{"formula": "orthorhombic SnCa₂O₄", "sg": "Pbam, No. 55", "case": "element: Sn", "xc": "r2SCAN", "¹¹⁹Sn IS range over all sites [mm/s]": 0.00, "¹¹⁹Sn QS [mm/s]": 1.19}